low-density amorphous InGaZnO4 (5.53 g/cm³), In atom (bonded to 6 O at 2.13 to 2.38 Å), quenched structure 7, no defects
functional: r2SCAN with semicore states
remark: such values missed their lab check, which had only other elements; a learned potential made the glass
quadrupole coupling C_Q of ¹¹⁵In: 174 MHz